DFT results

crystal & space group & system & theory & remark & result \\
\hline
Hf6VSb2 & P-62m & at 1.5 GPa & LAK & - & density of states within about 0.2 eV of the Fermi level 0.695 states/eV per atom \\
tetragonal Hg4AgBa2Sb3 & P-4m2 & - & HSE & doubtful: it includes the strain energy of another functional's geometry & formation energy -0.4 eV/atom \\